According to GGA-PBE, Ga3AsSb2 (P3m1) has an E_form of -0.2 eV per atom. According to WC, Fe₃Pt₆NiAg₂ (C2/m) (remark: doubtful: it includes the strain energy of another functional's geometry) has an E_form of -0.1 eV per atom. According to GGA-PBE, Ca12Bi2PSb3O3 (Fmm2) (remark: doubtful: it includes the strain energy of another functional's geometry) has an E_form of -1.6 eV per atom. According to optB88-vdW, a 2D slab of SnSiS₂Se₂ (Pm) (1-layer slab) (remark: doubtful: it includes the strain energy of another functional's geometry) has an E_form of -0.3 eV per atom. At the r2SCAN+rVV10 level, nickel dibromide (NiBr₂) (R3̄m) shows an E_form of -0.9 eV per atom. In the lab, NiBr2 (R-3m) shows a formation enthalpy of -212.1 kJ/mol (298.15 K). According to GGA-PBEsol, TiNiSi₂ (Pmmn) has an E_form of -0.6 eV per atom. At the LDA level, lithium gallium sulfide (LiGaS₂) (P3m1) (remark: doubtful: it includes the strain energy of another functional's geometry) shows an E_form of -1.0 eV per atom. According to SevenNet-0 (machine-learned potential), Mg₂CdZnTeSO₂ (Pm) has an E_form of -1.2 eV per atom.